DFT-r2SCAN gives a neutral Ag-site vacancy (V_Ag) (next to 8 Ag, 1 Mg and 3 Y) in monoclinic Ag6YMg (C2/m) (supercell size: 32 atoms) a density of states within about 0.4 eV of the Fermi energy of 0.386 states/eV per atom.

DFT-r2SCAN gives tetragonal ordered Sr2NiPt3Si3.5Ge0.5 (I-42m) a density of states within about 0.4 eV of the Fermi energy of 0.492 states/eV per atom and an energy relative to the composition-weighted average of Sr2NiPt3Si4 and Sr2NiPt3Ge4 in their P-4m2 forms of 3.561 meV atom⁻¹.

DFT-PBEsol predicts that a neutral Nb-site vacancy (V_Nb) in tetragonal Cu2NbZr3 (P4/mmm) (supercell size: 24 atoms) has a density of states within about 0.4 eV of the Fermi energy of 1.161 states/eV per atom.

DFT-HSE06 gives a substitutional Se impurity at the C site (Se_C) in trigonal ZnTi3CN (P-3m1) (substituted fraction x = 1/8) a density of states within about 0.4 eV of the Fermi energy of 0.294 states/eV per atom.

DFT-PBEsol gives a neutral C interstitial in CsCl-type NpAs (Pm-3m) (32-atom cell) a density of states within about 0.4 eV of the Fermi energy of 2.367 states/eV per atom, a spin polarisation of the electronic states near the Fermi level of 89.11 %, a net spin magnetic moment per cell of 62.01 μ_B and a maximum atom-resolved spin moment of 3.530 μ_B.

OFR2 gives cubic In4IrCo3Fe4Ti4 (P-43m) a density of states within about 0.4 eV of the Fermi energy of 0.473 states/eV per atom.

DFT-PBEsol predicts that a neutral B-on-P antisite (B_P) (site 5 of 5) in monoclinic AlB5P5As (Pm) (supercell size: 24 atoms) has a density of states within about 0.4 eV of the Fermi energy of 0.143 states/eV per atom.

DFT-r2SCAN predicts that a neutral Co-on-Fe antisite (Co_Fe) (site 4 of 5) in monoclinic Pt8Co3Fe5 (Pm) (supercell size: 32 atoms) has a density of states within about 0.4 eV of the Fermi energy of 0.539 states/eV per atom, a spin polarisation of the electronic states near the Fermi level of -46.84 %, a net spin magnetic moment per cell of 49.66 μ_B and a maximum atom-resolved spin moment of 3.394 μ_B.